DFT results

Within r2SCAN meta-GGA, BaGaBO3F2 (space group P6_3/m) is found to have an electron density of states mass of 0.50 m_e, an effective density of conduction states at 300 K of 8.8e+18 per cm³, a distance to the next conduction band of 1.19 eV, a hole mass of 3.8 m_e, a hole density of states mass of 13 m_e and an effective density of valence states at 300 K of 1.1e+21 per cm³.
Within r²SCAN+U, Mn2CaRb3F9 (space group P-3m1) is found to have an electron density of states mass of 0.50 m_e, an effective density of conduction states at 300 K of 8.9e+18 per cm³, a distance to the next conduction band of its spin of 1.20 eV, a hole density of states mass of 43 m_e, an effective density of valence states at 300 K of 7.1e+21 per cm³ and a distance to the next valence band of its spin of 0.00 eV.
MnCoBi2O6 (space group C2/c) was studied in r²SCAN+U, where its electron density of states mass equals 0.66 m_e, its effective density of conduction states at 300 K equals 1.4e+19 per cm³, its distance to the next conduction band of its spin equals 0.54 eV, its distance to the conduction bottom of the other spin equals 1.14 eV, its hole mass equals 3.5 m_e and its hole density of states mass equals 3.8 m_e.
Within r2SCAN meta-GGA, CrKO3F (space group P1) is found to have an electron density of states mass of 6.4 m_e, an effective density of conduction states at 300 K of 4.1e+20 per cm³, a distance to the next conduction band of 0.02 eV, a hole mass of 18 m_e, a hole density of states mass of 18 m_e and an effective density of valence states at 300 K of 1.9e+21 per cm³.